Calculated properties

formula & symmetry & method & remark & energy of mixing ΔE$_{mix}$ (reference states: CeRh$_3$B and CePt$_3$B, both in space group Pm$\bar{3}$m) [meV per atom] \\
\hline
cerium platinum rhodium boride (Ce$_2$Pt$_5$RhB$_2$) & I4/mmm & SevenNet-0 (machine-learned potential) & doubtful: the cell and its end members may not have kept one structure & -20.53 \\